With r²SCAN+rVV10//rev-vdW-DF2, we obtain for dissociation of adsorbed CH₂NH into CH₂N* and H* on Al-terminated Ni₂Al₃(101̄1) (remark: not checked against measurements) a reaction energy (each species adsorbed separately) of -0.13 eV.

With HSE, we obtain for the Hf_Al-B_Al complex in wurtzite AlN (charge 0, spin 1/2, about C1 symmetry, nucleus: B with 4 N at 1.58 to 1.71 Å, part of the defect, 3.16 Å from the atom with the most spin) (remark: in a test radical the isotropic part was over 25% off the all-electron value) an isotropic ¹¹B hyperfine coupling a of 54.5 MHz and an axial ¹¹B hyperfine coupling b (A∥ = a + 2b) of 2.86 MHz.

Calculations on interstitial P in zinc-blende InP (F-43m) (charge +1, Cs symmetry, local vibrational mode: the 3rd highest of 7 found about its light atoms, mostly of atoms other than the defect's P) with r²SCAN yield a share of the mode's kinetic energy (on an In 2.44 Å from the defect's P) of 0.18, a share of the mode's kinetic energy (on a nearby P) of 0.09, a share of the mode's kinetic energy (on the defect's P) of 0.08, a share of the mode's kinetic energy (on a P 2.23 Å from the defect's P, the higher in share of 2 such) of 0.04 and a share of the mode's kinetic energy (on a P 2.23 Å from the defect's P, the lower in share of 2 such) of 0.04.

Calculations on the prereaction complex for the ligand exchange CoCl₂(g) + SiH(CH₃)₃(g) → CoHCl(g) + SiCl(CH₃)₃(g) (on the quartet potential energy surface) with ωB97X-D3(BJ) yield an entropy at 298 K and 1 bar relative to the separated reactants of -124.1 J/(mol K), a Co-Si distance (additional bond between the two reactants) of 2.73 Å, a Co-Si Mayer bond order (additional bond between the two reactants) of 0.24, a total Hirshfeld charge on the first reactant's atoms of -0.23 e and a net spin population on the first reactant's atoms of 2.90.

With HSE06 on r²SCAN geometries, we obtain for a Ga atom (bonded to 5 O; 2.49 Å from the defect) at interstitial H (charge +1; as a hydroxyl; nearest metals Ga at 2.5 Å, In at 2.6 Å, In at 2.8 Å, In at 3.1 Å and In at 3.3 Å) in amorphous In-Ga-Zn-O (In:Ga:Zn = 3:2:1) (remark: such values missed their lab check; a learned potential made the glass) a quadrupole coupling C_Q of ⁷¹Ga of -14.5 MHz.

With r²SCAN, we obtain for manganese diffusing by the vacancy mechanism in hexagonal Ta₂AlC (P6₃/mmc, hexagonal) (substitutional on the Al site, paired with V_Al) a magnetic moment of Mn (in the lowest state) of 3.80 μB, a relaxation volume (in the lowest state) of 0.8 Å³, a shortest Mn-Ta distance (in the lowest state) of 2.86 Å and a shortest Mn-Al distance (in the lowest state) of 3.01 Å.

With HSE, we obtain for a Mg_Hf center in ferroelectric orthorhombic HfO₂ (charge -1, spin 1/2, about C1 symmetry, nucleus: O with 3 Hf at 2.05 to 2.14 Å, 2.83 Å from the atom with the most spin) (remark: this charge is never the stable one; the electron may be partly the host's own) a net p spin on the atom (in its PAW sphere) of 0.014 electrons.

With r²SCAN, we obtain for a Ga atom (bonded to 4 O at 1.85 to 1.90 Å) in amorphous In-Ga-Zn oxide (In:Ga:Zn = 5:1:6) (defect-free, quenched sample 5) (remark: such values missed their lab check; a learned potential made the glass; the sign means little, as η is near 1) a quadrupole coupling C_Q of ⁷¹Ga of 25.2 MHz and a field-gradient asymmetry η of 0.96.

With ωB97M-V/SMD//B3LYP-D4, we obtain for the aqueous cleavage of the Si-N bond of Si(NH2)2(OH)-NHSiH3 (a cluster model of silicon nitride) by HF (no further explicit waters, etchant at 1 mol/L, associative path) (remark: this method missed its lab check; probably overstates the barrier, as another protonated group would leave first; ωB97M-V's Si-N barriers are far below those from measured etch rates) a gas-phase electronic part of the Gibbs energy barrier at 25 °C of 141.6 kJ/mol, a continuum solvation part of the Gibbs energy barrier at 25 °C of -15.4 kJ/mol, a zero-point part of the Gibbs energy barrier at 25 °C of -10.0 kJ/mol, a thermal enthalpy part of the Gibbs energy barrier at 25 °C of -1.5 kJ/mol and an entropic (-TΔS) part of the Gibbs energy barrier at 25 °C of 1.9 kJ/mol.

Calculations on ligand loss from adsorbed Ti(N(CH₃)₂)3 to adsorbed Ti(N(CH₃)₂)2 plus adsorbed N(CH₃)₂ on the Si/Ti-terminated (0001) surface of Ti₅Si₃ with optB88-vdW//rev-vdW-DF2 (remark: the same calculation in rev-vdW-DF2 missed its lab check; the program warned about an electronic state) yield an activation barrier from the adsorbed reactant of 0.41 eV.

With r²SCAN, we obtain for a Ga atom (bonded to 5 O at 1.87 to 2.01 Å) in amorphous In-Ga-Zn-O (In:Ga:Zn = 1:4:1) (no defects, quench #7) (remark: such values missed their lab check; a learned potential made the glass) a quadrupole coupling C_Q of ⁷¹Ga of 15.0 MHz and a field-gradient asymmetry η of 0.55.

Calculations on the exchange reaction WH₃(O)F(g) + SiH₄(g) → WH₄(O)(g) + SiH₃F(g) with ωB97X-D3(BJ) (ωB97X-V for some structures) yield an activation entropy at 298 K and 1 bar (from separated reactants, singlet path) of -146.5 J/(mol K) and a zero-point contribution to the activation enthalpy (from separated reactants, singlet path) of 8.2 kJ/mol.